Computed values

## Ni4GeSi3 in P21/m
r2SCAN meta-GGA results
remark: without LO-TO splitting
highest zone-center phonon: 402 cm⁻¹